DFT results

Calculations on Ti3Fe4SiTe2 (P3m1, no. 156) with r2SCAN+rVV10 yield a crystallographic density D_x of 7.52 g/cc, a formation energy with respect to competing phases of 170 meV per atom and a cohesive energy (E_coh) of 4.82 eV/atom. Calculations on RhO2 (P42/mnm, no. 136) with GGA-PBEsol yield a crystallographic density D_x of 7.30 g/cc, a formation energy with respect to competing phases of -246 meV per atom and a Fermi-level density of states of 0.58 per eV per atom. Experiment gives it a density of 7.2 g/cm³ (tetragonal, 298 K). With GGA-PBEsol, we obtain for Sr2GaIrAsO3 (P4/nmm, no. 129) a crystallographic density D_x of 7.61 g/cc, a formation energy with respect to competing phases of 44 meV per atom and a Fermi-level density of states of 0.17 per eV per atom. Calculations on Al4W3Re2O21 (Pc, no. 7) with r²SCAN yield a crystallographic density D_x of 5.73 g/cc, a formation energy with respect to competing phases of 72 meV per atom, a cohesive energy (E_coh) of 6.19 eV/atom and a Fermi-level density of states of 0.12 per eV per atom. Calculations on ZnAl2GeSb4 (Pmn21) with r2SCAN+rVV10 yield a crystallographic density D_x of 4.92 g/cc, a formation energy with respect to competing phases of 28 meV per atom and a cohesive energy (E_coh) of 3.16 eV/atom. Calculations on BaCo2MnO6 (R-3, no. 148) with r2SCAN+U yield a crystallographic density D_x of 5.20 g/cc and a formation energy with respect to competing phases of -13 meV per atom. With r²SCAN, we obtain for Sc2NiCu (Fm-3m, no. 225) a crystallographic density D_x of 5.42 g/cc, a formation energy with respect to competing phases of 5 meV per atom, a cohesive energy (E_coh) of 4.50 eV/atom and a Fermi-level density of states of 0.72 per eV per atom. Calculations on NbRuB (Pmma, no. 51) with r²SCAN yield a crystallographic density D_x of 9.33 g/cc, a formation energy with respect to competing phases of 9 meV per atom, a cohesive energy (E_coh) of 6.93 eV/atom and a Fermi-level density of states of 0.52 per eV per atom. With GGA-PBEsol, we obtain for SiO2 (Ia-3d, no. 230) a crystallographic density D_x of 2.28 g/cc and a formation energy with respect to competing phases of 10 meV per atom. In the lab, SiO2 (crystalline silica) shows a density of 2.66 g/cm³. With r2SCAN+rVV10, we obtain for Rb2SnCl2F2 (Pnma, no. 62) a crystallographic density D_x of 3.52 g/cc, a formation energy with respect to competing phases of 28 meV per atom and a cohesive energy (E_coh) of 3.70 eV/atom. Calculations on Ge7S8 (Imm2, no. 44) with r2SCAN+D4 yield a crystallographic density D_x of 3.40 g/cc. With r2SCAN+rVV10, we obtain for KBaCu2Sb2 (P-3m1, no. 164) a crystallographic density D_x of 5.25 g/cc, a formation energy with respect to competing phases of 57 meV per atom, a cohesive energy (E_coh) of 3.38 eV/atom and a Fermi-level density of states of 0.24 per eV per atom. With vdW-DF3-opt2, we obtain for Sn3As2 (R-3m, no. 166) a crystallographic density D_x of 6.48 g/cc, a formation energy with respect to competing phases of 8 meV per atom and a Fermi-level density of states of 0.31 per eV per atom. Calculations on TiMo2Al (Fm-3m, no. 225) with r²SCAN yield a crystallographic density D_x of 7.19 g/cc, a cohesive energy (E_coh) of 4.86 eV/atom and a Fermi-level density of states of 1.434 per eV per atom. Calculations on Pd4CdSi3 (Pmn21) with r²SCAN yield a crystallographic density D_x of 8.28 g/cc, a formation energy with respect to competing phases of 92 meV per atom, a cohesive energy (E_coh) of 4.36 eV/atom and a Fermi-level density of states of 0.23 per eV per atom. With r²SCAN, we obtain for Cs8Ag3 (P-3m1, no. 164) a crystallographic density D_x of 2.34 g/cc and a cohesive energy (E_coh) of 1.25 eV/atom. Calculations on Na5Ca2LaN2 (R-3m) with vdW-DF-cx yield a crystallographic density D_x of 2.06 g/cc, a formation energy with respect to competing phases of 15 meV per atom and a Fermi-level density of states of 0.38 per eV per atom. Calculations on Cs2Ge2O3 (I213) with r2SCAN+rVV10 yield a crystallographic density D_x of 4.91 g/cc, a formation energy with respect to competing phases of 56 meV per atom and a cohesive energy (E_coh) of 4.22 eV/atom. Calculations on orpiment (As2S3) with r2SCAN+rVV10 yield a crystallographic density D_x of 3.46 g/cc, a formation energy with respect to competing phases of -27 meV per atom and a cohesive energy (E_coh) of 3.24 eV/atom. In the lab, it shows a density of 3.49 g/cm³ (orpiment, specific gravity). In the lab, As2S3 (phase not stated) shows a cohesive energy of 3.32 eV per atom (heats of formation). With r²SCAN, we obtain for Fe3CoGe4 (R3) a crystallographic density D_x of 8.47 g/cc, a formation energy with respect to competing phases of 161 meV per atom, a cohesive energy (E_coh) of 4.20 eV/atom and a Fermi-level density of states of 0.38 per eV per atom. With r2SCAN+U, we obtain for Ti3Ta2V4WO20 (Cmm2, no. 35) a crystallographic density D_x of 6.23 g/cc and a formation energy with respect to competing phases of 8 meV per atom. Calculations on Sr3CuO5 (P2/m, no. 10) with r2SCAN+U yield a crystallographic density D_x of 5.24 g/cc. Calculations on Os5Al3 (P4/mmm) with r²SCAN yield a crystallographic density D_x of 15.75 g/cc, a formation energy with respect to competing phases of 109 meV per atom, a cohesive energy (E_coh) of 6.67 eV/atom and a Fermi-level density of states of 0.61 per eV per atom. Calculations on Pb2FeNbO6 (I4mm, no. 107) with r2SCAN+U yield a crystallographic density D_x of 8.10 g/cc and a formation energy with respect to competing phases of 25 meV per atom. When PbNb0.5Fe0.5O3 (alloy, rhombohedral perovskite, R3m) is measured, the density is 8.47 g/cm³ (ceramic, 298 K, X-ray density, X-ray diffraction).